{"compound": "combined attack of HF and H₃O⁺ on a SiH₃-GeH₃ cluster representing SiGe with Si–Ge bond rupture in aqueous medium", "system": "1 M pre-complexed etchant, +3 explicit H2O, direct reaction, no adduct formed", "method": "LC-ωPBE-D3(BJ)/SMD//B3LYP-D4", "remark": "this method missed its lab check; ωB97M-V's barriers for Ge and SiGe are far above those from measured etch rates", "Gibbs energy barrier at 25 °C (largest rise from the reactants or any minimum reached first) [kJ/mol]": 133.8, "log10 of the Eyring rate per bond in s⁻¹ (25 °C, 1 mol/L of preassociated etchant)": -10.6}
{"compound": "Zn-Te bond breaking by HF(aq) in ZnTe modeled as a Zn(OH)(H₂O)₂-TeH cluster", "system": "3 additional explicit water molecules, 1 M etchant, pathway in which the metal first binds the incoming group", "method": "LC-ωPBE-D3(BJ)/SMD//B3LYP-D4", "remark": "this method missed its lab check; a structure keeps a stray imaginary mode; the metal has fewer neighbors than in many solids, so may react far more easily than its film; the metal may hold too few waters; ωB97M-V's barriers on metals are below measured ones", "Gibbs energy barrier at 25 °C (largest rise from the reactants or any minimum reached first) [kJ/mol]": 52.0, "log10 of the Eyring rate per bond in s⁻¹ (25 °C, 1 mol/L of etchant)": 3.7}
{"compound": "Si–C bond breaking by HF₂⁻ ions in aqueous solution for SiF₃–CH₂OH, a cluster model of an unexposed or plasma-treated low-k dielectric film", "system": "3 additional explicit H₂O, etchant at 1 mol L⁻¹, associative reaction path", "method": "r2SCAN-D4/SMD//B3LYP-D4", "remark": "this method missed its lab check", "Gibbs energy barrier at 25 °C (largest rise from the reactants or any minimum reached first) [kJ/mol]": 94.7, "log10 of the Eyring rate per bond in s⁻¹ (25 °C, 1 mol/L of etchant)": -3.8}
{"compound": "Ge–Ge bond oxidation by H₂O₂ in water (Ge(GeH₃)(SiH₃)(OH)-GeH₃ cluster model of SiGe)", "system": "3 additional explicit waters, etchant concentration 1 mol L⁻¹, via a stepwise oxidation mechanism, not the lowest route located", "method": "ωB97M-V/C-PCM//B3LYP-D4", "remark": "this method missed its lab check; ωB97M-V's barriers for Ge and SiGe are far above those from measured etch rates", "Gibbs energy barrier at 25 °C (largest rise from the reactants or any minimum reached first) [kJ/mol]": 155.3}
{"compound": "aqueous cleavage of the Si-H bond of Si-H on the dimer of a nine-atom cage cut from Si(100) and capped with H (a cluster model of silicon) by water (helped by NH3)", "system": "3 additional explicit H₂O, etchant at 1 mol L⁻¹, alternative pathway (associative) rather than the lowest found", "method": "ωB97M-V/C-PCM//B3LYP-D4", "remark": "this method missed its lab check", "Gibbs energy barrier at 25 °C (largest rise from the reactants or any minimum reached first) [kJ/mol]": 118.7}
{"compound": "oxidation of GeH₃-H at the Ge-H bond by aqueous H₂O₂ in the presence of NH₃", "system": "3 additional explicit water molecules, 1 M preassociated etchant, single-step oxidation", "method": "DLPNO-CCSD(T)/CBS//B3LYP-D4 plus ωB97M-V/SMD solvation", "remark": "this method missed its lab check; B3LYP-D4 and ωB97M-V disagree, so the saddle may be misplaced; ωB97M-V's barriers for Ge and SiGe are far above those from measured etch rates", "Gibbs energy barrier at 25 °C (largest rise from the reactants or any minimum reached first) [kJ/mol]": 141.8, "log10 of the Eyring rate per bond in s⁻¹ (25 °C, 1 mol/L of preassociated etchant)": -12.0}
{"compound": "the aqueous cleavage of the B-O bond of B(OH)2-OSi(OH)3 (a cluster model of borosilicate glass) by HF", "system": "1 further explicit water, etchant at 1 mol/L, an alternative to the lowest path found, associative path", "method": "r2SCAN-D4/SMD//B3LYP-D4", "remark": "this method missed its lab check", "Gibbs energy barrier at 25 °C (largest rise from the reactants or any minimum reached first) [kJ/mol]": 63.1}
{"compound": "aqueous-phase oxidation of the Si-Si bond of SiH₃-SiH₃ (Si cluster model) by Br₂", "system": "3 additional explicit water molecules, 1 M etchant, single-step oxidation", "method": "PBE0-D3(BJ)/SMD//B3LYP-D4", "remark": "this method missed its lab check", "Gibbs energy barrier at 25 °C (largest rise from the reactants or any minimum reached first) [kJ/mol]": 62.9, "log10 of the Eyring rate per bond in s⁻¹ (25 °C, 1 mol/L of etchant)": 1.8}
{"compound": "Si-Si bond oxidation of SiH(OSiH₃)(SiH₃)-SiH₃ (cluster model of silicon's native oxide) by H₂O₂ with NH₃ in aqueous solution", "system": "3 extra explicit H2O, preassociated etchant at 1 mol/L, multistep oxidation", "method": "ωB97M-V/SMD//B3LYP-D4", "remark": "this method missed its lab check", "Gibbs energy barrier at 25 °C (largest rise from the reactants or any minimum reached first) [kJ/mol]": 48.5, "log10 of the Eyring rate per bond in s⁻¹ (25 °C, 1 mol/L of preassociated etchant)": 4.3}
{"compound": "aqueous cleavage of the Si-N bond of Si(SiH3)3-NHSiH3 (a cluster model of silicon-rich nitride) by water (helped by H3PO4)", "system": "explicit solvation by 3 extra waters, 1 molar etchant, direct channel, not via an adduct", "method": "ωB97M-V/C-PCM//B3LYP-D4", "remark": "this method missed its lab check; ωB97M-V's Si-N barriers are far below those from measured etch rates", "Gibbs energy barrier at 25 °C (largest rise from the reactants or any minimum reached first) [kJ/mol]": 42.1, "log10 of the Eyring rate per bond in s⁻¹ (25 °C, 1 mol/L of etchant)": 5.4}
{"compound": "cleavage of the Nb–O bond by aqueous HF₂⁻ in the NbO(OH)₂-ONbO(OH)₂ cluster model of Nb₂O₅", "system": "3 additional explicit water molecules, 1 M etchant, pathway in which the metal first binds the incoming group", "method": "r2SCAN-D4/SMD//B3LYP-D4", "remark": "this method missed its lab check; rough, as its top isn't a saddle; the metal has fewer neighbors than in many solids, so may react far more easily than its film; the metal may hold too few waters; ωB97M-V's barriers on metals are below measured ones; forms with a further bridge, which can be much lower, were left out", "Gibbs energy barrier at 25 °C (largest rise from the reactants or any minimum reached first) [kJ/mol]": 50.7, "log10 of the Eyring rate per bond in s⁻¹ (25 °C, 1 mol/L of etchant)": 3.9}
{"compound": "Al-N bond breaking by HF(aq) in AlN modeled as an Al(NH₂)₂(NH₃)-NHAl(NH₂)₂(NH₃) cluster", "system": "3 additional explicit water molecules, 1 M etchant, pathway in which the metal first binds the incoming group", "method": "PBE0-D3(BJ)/SMD//B3LYP-D4", "remark": "this method missed its lab check; the metal has fewer neighbors than in many solids, so may react far more easily than its film; the metal may hold too few waters; ωB97M-V's barriers on metals are below measured ones; forms with a further bridge, which can be much lower, were left out", "Gibbs energy barrier at 25 °C (largest rise from the reactants or any minimum reached first) [kJ/mol]": 50.7, "log10 of the Eyring rate per bond in s⁻¹ (25 °C, 1 mol/L of etchant)": 3.9}